(112̄0)-oriented SrPdNiZn surface (space group R3m), 8.5 Å thick film | HSE06 hybrid DFT | DOS near E_F (about ±0.2 eV) 0.303 states/eV per atom
ZrTi2N3 (space group P-3m1), Pb substituting for Zr, 1 in 8 | mBEEF | DOS near E_F (about ±0.4 eV) 0.386 states/eV per atom
TaMoS₄ (space group Pc), 2D form, 2-layer | DFT-LDA | work function φ 6.24 eV
SrPb₂B₃P₃O₁₅ (space group C2) | optB86b-vdW (remark: doubtful: it includes the strain energy of another functional's geometry) | excess enthalpy over a mechanical mixture of P3221 PbBPO₅ and P3221 SrBPO₅ -0.127 meV/atom
Co₃ZnC (space group R3̄m), In_Zn defect, substituted fraction x = 1/7 | BEEF-vdW (remark: doubtful: it includes the strain energy of another functional's geometry) | substitutional energy 0.19 eV
YScPt₄Al₂ (space group P6̄m2), Vac_Pt[0] defect (next to 3 Al, 4 Pt, 3 Sc and 1 Y), supercell of 32 atoms | GGA-PBEsol | DOS near E_F (about ±0.4 eV) 0.518 states/eV per atom
Cs₂RbCrF₆ (space group Fm3̄m) | HSE06 hybrid DFT | total magnetic moment per atom 0.30 μB/atom
ordered CuIn₀.₅Al₀.₅Se₂ (space group I4̄2m), Cd_In defect, substituted fraction x = 1/4 | r2SCAN-L | theoretical width of the largest electronic gap close to E_F 0.431 eV | theoretical highest occupied to lowest unoccupied eigenvalue gap 0.000 eV
(010)-oriented BaAgSbSe₃ surface (space group P2₁/m), 8.5 Å thick film | HISS+SOC | EA 3.06 eV
LaCoGeN (space group P4/nmm), Oᵢ[0] defect, supercell of 32 atoms | r2SCAN+rVV10 | DOS near E_F (about ±0.4 eV) 0.374 states/eV per atom
Sc3GeS2 (space group P-3m1) | HSE06 hybrid DFT | K_0 90 GPa
ordered W₀.₅Mo₀.₅CuAl₄ (space group P312), Bᵢ[0] defect, supercell of 36 atoms | HSE12s+SOC | DOS near E_F (about ±0.4 eV) 0.374 states/eV per atom
Zr8Au (space group I4/mmm), (001) surface, 4.2 Å film | r2SCAN+SOC | work function φ 3.67 eV
(010)-oriented ordered Mg₀.₅Zn₀.₅S surface (space group Pnma), 9.1 Å thick film | HSE06 hybrid DFT | ionization potential (IP) 6.52 eV
Ag₃PO₄ (space group R3c) | HSE12s | optical transition energy (median) 9.981 eV
SnGe₄Si (space group P1) | DFT-LDA | DOS near E_F (about ±0.4 eV) 0.064 states/eV per atom
Y₂GeSb (space group Cmcm) | HSE06 hybrid DFT | DOS near E_F (about ±0.2 eV) 0.281 states/eV per atom
ScAsTe (space group P4/nmm) | r2SCAN meta-GGA | unit cell dimension a 3.910 angstrom | unit-cell edge length c 8.772 angstrom | density ρ 6.128 g/cc | nearest-neighbor distance averaged over all atoms 2.883 angstrom | minimum interatomic distance 2.765 angstrom
(101)-oriented Ti₂Co₂Cu surface (space group P4/mbm), 10.5 Å thick film | HSE06 hybrid DFT | theoretical energy band gap 0.00 eV
Hf10VSnSb4 (space group C2), W substituting for Hf (6-fold site), 1 in 20 | r2SCAN meta-GGA | DOS near E_F (about ±0.4 eV) 0.700 states/eV per atom
Sc2TeSe (space group R3m) | HSE06 hybrid DFT | DOS near E_F (about ±0.4 eV) 0.334 states/eV per atom
Ca₂LaYIr₂Zn₂ (space group C2) | OFR2 | theoretical energy band gap 0.00 eV
(0001)-oriented Li₂ZnSi surface (space group P6₃/mmc), 4.1 Å thick film | HSE06 hybrid DFT | theoretical lowest direct band-gap energy E_dir 0.429 eV
Mn2TiS4 (space group C2/m) | PBEsol+DMFT | largest lasting magnetic moment of any d shell in the paramagnetic regime 2.992 μB | largest instantaneous d-shell magnetic moment 3.304 μB
Ta₅Mo₂ (space group C2/m) | r2SCAN meta-GGA | V/N 17.3 A^3/atom
Mg4In3 (space group P63/m), (0001) surface, 13.2 Å film | r2SCAN meta-GGA (remark: doubtful) | DOS near E_F (about ±0.2 eV) 0.308 states/eV per atom
Ba₂LaRuS₂O₄ (space group I4/mmm) | GGA-PBEsol (remark: not the ground state) | DOS near E_F (about ±0.4 eV) 0.323 states/eV per atom | spin polarization around the Fermi energy -23.98 % | largest atomic spin magnetic moment 1.300 μB
(100)-oriented MnGa₃ surface (space group P4₂/mnm), 15.4 Å thick film | MACE-MPA-0 (machine-learned potential) | surface energy 1.25 J m⁻²
MgScAu₂ (space group Fm3̄m) | HSE06 hybrid DFT | DOS near E_F (about ±0.2 eV) 0.412 states/eV per atom | avg. Fermi velocity v_F 8.974 10⁵ m/s
TiMnRh₂ (space group P4/mmm), Mn_Rh[0] defect, supercell size: 32 atoms, reference: pure elements | r2SCAN+rVV10 (remark: doubtful: it includes the strain energy of another functional's geometry) | E_f 1.66 eV
RbICl (space group P-1), (100) surface, 13.7 Å film | HSE06 hybrid DFT | surface energy 0.15 J m⁻²
HfTi₄MoN₆ (space group C2/m) | r2SCAN meta-GGA | minimum interatomic distance 2.064 angstrom